Compound; Symmetry; System; Method; Remark; Result
Pt5Cu; P-62m; -; r2SCAN; -; density of states within about 0.2 eV of the Fermi level 1.556 states/eV per atom
HfZrSeS5; Pm; -; HSE06+D3(BJ); doubtful: it includes the strain energy of another functional's geometry; formation energy -1.48 eV per atom
Ti3V2N4; C2/m; at 4 GPa; r2SCAN; -; volume 9.8 Å³ per atom
CuNbO3; P21/c; (100) biaxial strain, ε∥ = +1.6%, ε⊥ = 0; r2SCAN; -; "mean distance to the nearest neighbour 1.926 Å; shortest distance from Nb to its first shell of neighbours 1.880 Å; longest distance from Nb to its first shell of neighbours 2.247 Å"
Cd4SnSTe4; R-3m; -; r²SCAN-L; -; density of states within about 0.2 eV of the Fermi level 0.139 states/eV per atom
Ni2PdCu6Sn3; Imm2; external pressure of 20 GPa; r2SCAN; -; "lattice constant a 3.769 Å; lattice constant b 3.772 Å; lattice constant c 21.16 Å; density 10.61 g/cm³; mean distance to the nearest neighbour 2.558 Å; mean distance from the Pd site to its 12 nearest neighbours 2.635 Å"
Pb2Hf2ZrO8; C2/m; external pressure of 15 GPa; WC; doubtful; mean electron effective mass 1.09 electron masses
MnCl2; P21; on the lattice of CrCl2; HISS; -; net magnetic moment 0.00 μB per atom